Simulation summary

| compound | space group | system | functional | remark | result |
|---|---|---|---|---|---|
| YLuBi$_2$ | P4/mmm | - | PET-OMat-S (machine-learned potential) | without LO-TO splitting | highest-frequency Γ mode without LO–TO splitting 141 1/cm |
| Hf$_3$Nb$_3$Pt$_2$ | Pmm2 | uniaxial [010] strain of -4.5% | HSE06 | - | average volume per atom 17.7 Å^3/atom |
| Y$_2$TaNbO$_8$ | P$\bar{1}$ | - | PBEsol | - | average volume per atom 12.1 Å^3/atom |
| SrZn$_2$InGe | I4mm | - | BEEF-vdW | - | density of electronic states g(E) within roughly 0.2 eV on either side of the Fermi level 0.234 states/eV per atom |